compound & space group & case & functional & remark & result & experiment \\
\hline
Ca4Sc2Mn2O11 & P4/mmm & - & HSEsol & not the ground state & net spin moment 0.32 Bohr magnetons per atom & - \\
monoclinic MgBi$_2$SnO$_6$ & Cm & - & HSE & - & computed band-gap energy 4.11 eV & - \\
wurtzite GaN & P63mc & - & LDA & - & computed E$_g$ (direct) 2.198 eV & band gap 3.4 eV (bulk) \\
monoclinic CoCuAl & Pm & - & GGA-PBE & - & mean atomic volume 12.4 Å^3/atom & - \\
tetragonal PbTi$_2$SnO$_6$ & P4/mmm & under 6 GPa pressure & GGA-PBEsol & - & computed band-gap energy 1.13 eV & - \\
rhombohedral TaNb$_2$MoC$_3$ & R3m & - & r2SCAN+SOC & - & electronic DOS in a window of about ±0.2 eV centered on the Fermi energy 0.212 states/eV per atom & - \\
orthorhombic ScZrVMn & Pmmm & - & LDA & not the ground state & electronic DOS in a window of about ±0.2 eV centered on the Fermi energy 1.759 states/eV per atom; Fermi velocity averaged over the Fermi surface 2.323 10⁵ m/s; electron spin polarization in an energy window around E$_F$ -20.55 %; maximum local spin moment 1.443 μ_B & - \\
cubic MnCrGa$_2$ & Fm-3m & under +2.25% shear between [110] and [001] & GGA-PBE & - & net spin moment 1.08 Bohr magnetons per atom & - \\
Ca2PbF6 & P-3m1 & - & HSE06@PBE & - & computed E$_g$ (direct) 6.311 eV & - \\
hexagonal WMoS$_4$ & P-6m2 & - & GGA-PBE & - & m$_h$* (harmonic average over directions) 0.679 m₀ & - \\
NbCl2Br2 & Cm & - & PET-OMat-S+D3(BJ) (machine-learned potential) & - & mean atomic volume 27.2 Å^3/atom & - \\
tetragonal KMnAs & P4/nmm & - & LDA & - & net spin moment 0.00 Bohr magnetons per atom & - \\
polar orthorhombic zirconium oxide & - & - & r²SCAN & doubtful: it includes the strain energy of another functional's geometry & total energy relative to the CaF₂-type structure -38.19 meV/atom & - \\
cubic CaCu$_3$Os$_4$O$_{12}$ & Im-3 & - & MACE-MPA-0 (machine-learned potential) & - & mean atomic volume 10.7 Å^3/atom & - \\
trigonal Si$_7$C & P3m1 & - & GFN1-xTB (tight binding) & - & mean atomic volume 19.3 Å^3/atom & - \\
hexagonal ScNbFe$_4$ & P-6m2 & under 7.5 GPa pressure & GGA-PBE & - & electronic DOS in a window of about ±0.4 eV centered on the Fermi energy 1.074 states/eV per atom; electron spin polarization in an energy window around E$_F$ -5.63 %; maximum local spin moment 1.609 μ_B & - \\